Calculated properties

Rh(C2H4)Cl2 adsorbed on Al/Rh-terminated RhAl(110); rev-vdW-DF2 (remark: some starts fell apart, so it may be short-lived); shortest Rh-Al distance (adsorbate Rh, surface Al): 2.47 Å; shortest Rh-Rh bond length at the adsorbate/surface interface: 2.90 Å; shortest Cl-Al distance (adsorbate Cl, surface Al): 2.52 Å; shortest Cl-Rh distance (adsorbate Cl, surface Rh): 2.54 Å; maximum Rh–C bond distance in the adsorbate: 2.22 Å; C–H bond length in the adsorbate: 1.09 Å